According to PBEsol+U, AgCuGa2O4 (P-6m2) has an atomic volume of 11.5 Å^3/atom.
At the BEEF-vdW level, RbHS (rubidium hydrogen sulfide) (Cmcm, No. 63) ((001) biaxial strain, ε = +1%) shows a strain energy of 0.254 meV per atom and a mean in-plane stress σ∥ (positive = tensile) of 0.215 GPa.